Simulation summary

near-interface N dangling bond with mixed back bonds (two Si, one Al) for Si₃N₄ on polar-oriented Al₀.₂₅Ga₀.₇₅N, 1.2 Å into the amorphous Si3N4 from interface 1, the metal face, (0001), of Al0.25Ga0.75N against Si3N4, total charge 0, reaction: N• + H2 → N-H + H by HSE06 (remark: one path at one site in one model; the released atom ends up bonded, not free; an end point may not be fully relaxed; the start is hardly a minimum; the path dips below its end; not checked against measurements) → energy difference between final and initial states, E_f − E_i -0.70 eV
an N dangling bond (backed by two Si) near the interface of Si3N4 on the polar faces of GaN, 2.7 Å into the amorphous Si3N4 from interface 1, the Ga face, (0001), of GaN against Si3N4, total charge 0, reaction: N-H + H′2 → N-H′ + HH′ by HSE06 (remark: one path at one site in one model; the bonds that change differ from those named; an end point may not be fully relaxed; the path dips below its start; not checked against measurements) → energy difference between final and initial states, E_f − E_i -1.04 eV
O-vacancy defect near the interface between SiO₂ and Si(001), 0.0 Å into the Si from interface 1, total charge 0, reaction: Si-Si + H2 → Si-H + H-Si by RPBE (remark: one path at one site in one model; the reactants have a lower arrangement; the products have a lower arrangement; not checked against measurements) → energy difference between final and initial states, E_f − E_i -0.12 eV
Si dangling bond with two Si and one O back bonds near the interface of Si(001) with a HfO₂/SiO₂ stack, 0.6 Å into the Si from interface 1, the upper (001) face of Si against SiO2, total charge 0, reaction: Si• + H2O → Si-OH + H by HSE06 (remark: one path at one site in one model; the molecule starts bonded to another atom; the released atom ends up bonded, not free; an end point may not be fully relaxed; the path dips below its end; not checked against measurements) → energy difference between final and initial states, E_f − E_i 1.44 eV
C dangling bond (three Si back bonds) near the interface of SiO₂ with the polar faces of 4H-SiC, 0.8 Å into the 4H-SiC from interface 2, the C face, (000-1), of 4H-SiC against SiO2, total charge +1, reaction: C-H + H in a bond of the channel → bare C + H2 by HISS (remark: one path at one site in one model; an end point may not be fully relaxed; the path dips below its start; the same calculation in HSE06 missed its lab check) → energy difference between final and initial states, E_f − E_i 1.90 eV
near-interface Si dangling bond (back bonds: 2 Si, 1 O) in Al₂O₃ on Si(001), 0.6 Å into the Si from interface 1, the upper (001) face of Si against Al2O3, total charge 0, reaction: Si• + HF → Si-F + H by HISS (remark: one path at one site in one model; the released atom ends up bonded, not free; not checked against measurements) → energy difference between final and initial states, E_f − E_i -0.21 eV
AsGaIn≡As• defect near the interface of Al₂O₃ on As-ended In₀.₅Ga₀.₅As(001), 1.4 Å into the In0.5Ga0.5As from interface 2, the lower As-terminated (001) face of In0.5Ga0.5As against Al2O3, total charge 0, reaction: among the atoms of As• + HF, a step that breaks As-H and forms As-H by HSE06 (remark: one path at one site in one model; the dangling bond's spin starts on another atom; the products have a lower arrangement; not checked against measurements) → energy difference between final and initial states, E_f − E_i -0.03 eV
a Ge dangling bond (backed by two Ge and one O) near the interface of Al2O3 on Ge(001), 0.3 Å into the Ge from interface 2, the lower (001) face of Ge against Al2O3, total charge 0, reaction: Ge• + HF → Ge-F + H by RPBE (remark: one path at one site in one model; the released atom ends up bonded, not free; the start was held apart, and is no minimum; not checked against measurements) → energy difference between final and initial states, E_f − E_i -0.22 eV